r2SCAN predicts that YNiZnGa2 (No. 119) has a width of the energy range where the principal components of Re ε differ in sign of 0.00 eV and an interband ε2 averaged over 800–2500 nm of 25. r2SCAN predicts that Ba2Pd3PtIn4 (No. 115) has a width of the energy range where the principal components of Re ε differ in sign of 0.00 eV and an interband ε2 averaged over 800–2500 nm of 36. r2SCAN predicts that SrMgIn11 (No. 12) has a width of the energy range where the principal components of Re ε differ in sign of 0.00 eV and an interband ε2 averaged over 800–2500 nm of 91. r2SCAN gives Ca3Mg2Zn (No. 123) a width of the energy range where the principal components of Re ε differ in sign of 0.00 eV and an interband ε2 averaged over 800–2500 nm of 11. r2SCAN predicts that TiNbPd2 (No. 123) has a width of the energy range where the principal components of Re ε differ in sign of 0.00 eV and an interband ε2 averaged over 800–2500 nm of 47. r2SCAN predicts that MgAu6Ge2 (No. 12) has a width of the energy range where the principal components of Re ε differ in sign of 0.00 eV and an interband ε2 averaged over 800–2500 nm of 48. r2SCAN gives Mg5Pd6Al (No. 71) a width of the energy range where the principal components of Re ε differ in sign of 0.00 eV and an interband ε2 averaged over 800–2500 nm of 11. r2SCAN predicts that TiNi2Pd3 (No. 65) has a width of the energy range where the principal components of Re ε differ in sign of 0.00 eV and an interband ε2 averaged over 800–2500 nm of 45. r2SCAN predicts that PrNi4B (No. 191) has a width of the energy range where the principal components of Re ε differ in sign of 0.00 eV and an interband ε2 averaged over 800–2500 nm of 45. r2SCAN predicts that SrAu4Ga (Cmcm) has a width of the energy range where the principal components of Re ε differ in sign of 0.00 eV and an interband ε2 averaged over 800–2500 nm of 50. r2SCAN predicts that HfPd4In3 (I4/mmm) has a width of the energy range where the principal components of Re ε differ in sign of 0.00 eV and an interband ε2 averaged over 800–2500 nm of 31. r2SCAN gives Y2RuAu (P4/mmm) a width of the energy range where the principal components of Re ε differ in sign of 0.00 eV and an interband ε2 averaged over 800–2500 nm of 25. r2SCAN predicts that Y6CuSe3S2 (No. 12) has a width of the energy range where the principal components of Re ε differ in sign of 0.00 eV and an interband ε2 averaged over 800–2500 nm of 27. r2SCAN predicts that Ca2LaZn6 (No. 191) has a width of the energy range where the principal components of Re ε differ in sign of 0.00 eV and an interband ε2 averaged over 800–2500 nm of 42. r2SCAN predicts that Ag2ZnSn (No. 123) has a width of the energy range where the principal components of Re ε differ in sign of 0.00 eV and an interband ε2 averaged over 800–2500 nm of 23. r2SCAN predicts that SrCaPtGa (No. 38) has a width of the energy range where the principal components of Re ε differ in sign of 0.00 eV and an interband ε2 averaged over 800–2500 nm of 25. r2SCAN gives Nb3W2Mo (No. 74) a width of the energy range where the principal components of Re ε differ in sign of 0.00 eV and an interband ε2 averaged over 800–2500 nm of 29. r2SCAN predicts that Ca4IrZn (C2/c) has a width of the energy range where the principal components of Re ε differ in sign of 0.00 eV and an interband ε2 averaged over 800–2500 nm of 38. r2SCAN gives Sc2Ni2Al (No. 15) a width of the energy range where the principal components of Re ε differ in sign of 0.00 eV and an interband ε2 averaged over 800–2500 nm of 41. r2SCAN predicts that YSc4Mg (P4/mmm) has a width of the energy range where the principal components of Re ε differ in sign of 0.00 eV and an interband ε2 averaged over 800–2500 nm of 30. r2SCAN predicts that YMg2Pt2 (No. 36) has a width of the energy range where the principal components of Re ε differ in sign of 0.00 eV and an interband ε2 averaged over 800–2500 nm of 47. r2SCAN+rVV10 predicts that Ba7Bi2SbO2 (No. 139) has a width of the energy range where the principal components of Re ε differ in sign of 0.04 eV and an interband ε2 averaged over 800–2500 nm of 3.4. r2SCAN gives ScFeOs (No. 74) a width of the energy range where the principal components of Re ε differ in sign of 0.00 eV and an interband ε2 averaged over 800–2500 nm of 39. r2SCAN predicts that Mg3InAl (No. 62) has a width of the energy range where the principal components of Re ε differ in sign of 0.00 eV and an interband ε2 averaged over 800–2500 nm of 69.